Computed values

According to r2SCAN+rVV10, MoO2Cl2 adsorbed on a full inhibitor layer of trichloro(propyl)silane (bound by Si(nPr)Cl3 → SiC3H7Cl2* + Cl*; 1.7 per nm²), less one molecule per cell, on TiN(100) (clean surface) (surface cell area 1.78 nm²) (remark: its electronic state is in doubt) has a nearest-neighbor distance from the molecule's O to surface Ti of 1.87 Å, a nearest-neighbor distance from the molecule's Mo to surface N of 2.01 Å, a height of the precursor Mo atom above the topmost heavy atom of the undisturbed layer of -3.7 Å and a net Bader charge of the adsorbed molecule of -1.45 e.
At the r2SCAN+rVV10 level, trimethoxy(propyl)silane adsorbed on a-TiO2 (4.1 OH/nm²) (surface cell area 1.46 nm²) (remark: one patch of a glass that a learned potential made) shows a nearest-neighbor distance from the molecule's O to surface Ti of 2.36 Å, a nearest-neighbor distance from the molecule's O to surface H of 1.58 Å and a net Bader charge of the adsorbed molecule of 0.09 e.